Calculated properties

bare TiN(100), MoOF4 adsorbed on a full inhibitor layer of acetic acid (bound by AcOH → C2H3O2* + ½ H2; 5.6 per nm²), less one molecule per cell,, 1.78 nm² cell; r2SCAN+rVV10 (remark: not checked against measurements); molecular ΔE_ads (negative for binding): -3.46 eV
aqueous-phase scission of the tungsten–oxygen bond in WO2(OH)-OWO2OH (a molecular model for WO3) by H3PO4, alternative path (not the lowest found) with the incoming ligand adding to the metal first, 3 extra explicit waters, 1 M etchant; r2SCAN-D4/SMD//B3LYP-D4 (remark: this method missed its lab check; the metal has fewer neighbors than in many solids, so may react far more easily than its film; the metal may hold too few waters; ωB97M-V's barriers on metals are below measured ones; forms with a further bridge, which can be much lower, were left out); ΔG‡ at 25 °C (maximum rise in G from the reactants or any prior minimum): 40.3 kJ/mol
silicon (Si) in Fd-3m, PKA on the Si sublattice, PKA bonded to 4 Si, 144-atom supercell, T = 0 K, recoil about 3° off [221] and 19° from the direction to a bonded neighbor, impact parameter 0.8 Å with the Si atom 2.2 Å ahead; r2SCAN molecular dynamics (remark: not checked against measurements; may be too low, as the damage wasn't relaxed; from the kinematics of one head-on collision with a free atom); threshold Xe ion energy for any lasting displacement damage: 25.8 eV; threshold electron energy for any lasting knock-on damage: 165 keV
diamond (carbon), H–As defect pair (H_i–As_C), charge 0, atom: C with 4 C at 1.52 to 1.56 Å, 2.7 Å from the defect; PBEsol ΔSCF on r2SCAN geometries (remark: such values missed their lab check); binding-energy shift of the C 1s photoemission peak from its position in the defect-free material: 0.16 eV
amorphous Si3N4 with 4.3×10¹⁴ cm⁻² NH2 and 4.3×10¹⁴ cm⁻² NH, reaction NH2* + HexSH → C6H13S* + NH3 (HexSH = hexanethiol), 1.16 nm² of surface per supercell; ωB97M-V//r2SCAN+rVV10 (remark: not checked against measurements; its edge-sharing tetrahedra may be unusually reactive; one patch of a glass that a learned potential made; the slab has a lower form); ΔE, separated reactants → separated products: -0.42 eV
gas-phase dissociative electron attachment e⁻ + TaCl3(NMe2) → TaCl2(NMe2)⁻ + Cl; B2GP-PLYP-D3(BJ)//ωB97X-D3(BJ) (remark: not checked against measurements; a ground state's spin is unsure); minimum energy thermochemically required for the reaction at 0 K: 3.78 eV
gaseous RuO2(OH), name: hydroxodioxoruthenium; r2SCAN-D4//ωB97X-D3(BJ) (remark: not checked against measurements; the double hybrid and the other functionals disagree); first vertical ionization energy: 10.02 eV
wurtzite Al0.75Sc0.25N with Lu on 8.33% of the cation sites, stress-free, one quasi-random Al32Sc12Lu4N48 cell; r2SCAN+rVV10 (remark: this method missed its lab check); in-plane optical dielectric constant (perpendicular to c): 5.00; ε∞ (E ∥ c): 5.21